{"formula": "CoAl2", "sg": "I4/mmm", "xc": "DFT (PBE)", "elastic constant C13 [GPa]": 110.5, "elastic constant C33 [GPa]": 202.2, "elastic constant C44 [GPa]": 138.9, "Voigt-Reuss-Hill Poisson ratio ν_VRH": 0.307}
{"formula": "hexagonal WTiSi₂", "sg": "P-6m2, #187", "xc": "DFT (PBE)", "elastic constant C13 [GPa]": 147.5, "elastic constant C33 [GPa]": 325.2, "elastic constant C44 [GPa]": 135.3, "Voigt-Reuss-Hill Poisson ratio ν_VRH": 0.292, "vL (polycrystal) [km/s]": 5.929, "polycrystalline shear wave velocity [km/s]": 3.215}